{"formula": "tetragonal tribarium tungstate", "sg": "#88", "xc": "r²SCAN+U", "shear modulus [GPa]": 41, "E [GPa]": 108}
{"formula": "monoclinic In4S3", "sg": "#12", "xc": "r2SCAN", "cell volume per atom [Å³ per atom]": 27.0}
{"formula": "rhombohedral Zn3InPS3", "sg": "#160", "case": "temperature: 300", "xc": "Boltzmann equation in PET-MAD, on a structure that the potential relaxed and DFT didn't", "orientationally averaged κph at T = 300 K from the BTE with MLIP force constants [W/m-K]": 18.01, "phonon thermal conductivity in the direction of highest conductivity at 300 K from Boltzmann transport calculations with an ML potential [W/m-K]": 18.21, "lowest directional lattice thermal conductivity at 300 K from the Boltzmann transport equation with a machine-learning interatomic potential [W/m-K]": 17.91, "ratio of largest to smallest principal lattice thermal conductivity at 300 K from the phonon Boltzmann equation with a machine-learnt potential": 1.02, "orientation-averaged phonon thermal conductivity at 300 K excluding phonon-isotope scattering (BTE with MLIP force constants) [W/m-K]": 18.42, "average fractional linewidth Γ/ω at T = 300 K from the phonon BTE with an ML potential [%]": 1.60}
{"formula": "monoclinic Al2Si2O7(11-1)", "sg": "#15", "xc": "r2SCAN", "surface energy [J/m²]": 1.12}
{"formula": "monoclinic Ti2Nb3Co4CuGe5", "sg": "#5", "xc": "r2SCAN", "shear modulus [GPa]": 99, "E [GPa]": 249}
{"formula": "orthorhombic MgCd3Sb8", "sg": "#21", "case": "temperature: 600, bands: hse06, carriers: holes, doping: 19", "xc": "strained cells' stresses (r²SCAN+rVV10)", "longitudinal elastic constant supplied to AMSET [GPa]": 56}
{"formula": "orthorhombic BaMg2Bi2", "sg": "#62", "xc": "r2SCAN", "incompressibility [GPa]": 34}
{"formula": "orthorhombic Sc6PdTe2", "sg": "#62", "xc": "r2SCAN", "incompressibility [GPa]": 74}